Calculations on a substitutional Sn impurity at the P site (site 2 of 5) in AlGa₅P₅Sb (Pmm2, No. 25) (1 out of 20) with PBEsol (remark: doubtful) yield a total spin moment per cell of 0.182 μB and a highest spin moment of any atom of 0.020 μB.
Calculations on a substitutional Na impurity at the Ga site in GaSb (1 out of 16) with r2SCAN+D3(BJ) yield a substitution energy of 1.66 eV.
Calculations on a (110) slab of AlAu₂Ti (P4/mmm, No. 123) (4.3 Å thick film) with MS0 yield a highest spin moment of any atom of 1.046 μB.
With PET-OMat-S (machine-learned potential), we obtain for In₅AgAu₃ (I-4m2, No. 119) a lowest zone-center optical phonon frequency (negative if imaginary) of 32.40 cm^-1.
Calculations on a neutral Pd vacancy (site 4 of 4) in Pd4Te5S3 (P3m1) (36-atom cell, from the pure elements) with HSE06 (remark: doubtful: it includes the strain energy of another functional's geometry) yield an E_form of 0.97 eV.
With HSE06, we obtain for a (001)-cut slab of TiSe₂ (~8 Å thick, outermost Se replaced by Te) a calculated bandgap of 0.00 eV.
With PBEsol, we obtain for a (010) slab of CuPt₂Co₂ (Imm2, No. 44) (3.6 Å thick film) an average DOS within approximately ±0.2 eV of the Fermi level of 1.221 states/eV per atom, a spin polarization near the Fermi level of -67.44 % and a highest spin moment of any atom of 2.017 μB.
With rMS-RPBEl, we obtain for a substitutional Pd impurity at the Ge site in D019 Fe₃Ge (1 out of 6) an average DOS within approximately ±0.4 eV of the Fermi level of 0.686 states/eV per atom, a spin polarization near the Fermi level of -29.89 %, a total spin moment per cell of 43.17 μB and a highest spin moment of any atom of 2.491 μB.
With r2SCAN, we obtain for Nb substituting for Cr in VMo2CrO6 (R3) (1 in 4) (remark: doubtful: the moment doesn't fit the electron count, so bands are partly filled on this k-mesh) a total spin moment per cell of 2.003 μB and a highest spin moment of any atom of 2.108 μB.
With r2SCAN, we obtain for a neutral S-site vacancy (next to 2 In, 1 Mg and 1 Sn) in In₄SnMgS₈ (R3m, No. 160) (28-atom cell, chemical potentials of the pure elements) an E_form of 1.99 eV.
With SevenNet-l3i5 (machine-learned potential), we obtain for a substitutional Sc impurity at the Hf site (10-fold site) in Hf₃Te₂ (I4/mmm, No. 139) (1 out of 15) (remark: doubtful: it includes the strain energy of another functional's geometry) a substitution energy of 0.14 eV.
Calculations on Ta substituting for Ti (15-fold site) in Ti5Sn3 (P63/mcm) (1 in 20) with HSE06 yield an average DOS within approximately ±0.4 eV of the Fermi level of 0.541 states/eV per atom.